First-principles data

crystal, theory, shortest distance across [Å], interface dipole [eV]
film of MnPd (001) on Sb2Se3 (100), r²SCAN+rVV10, 2.43, 0.328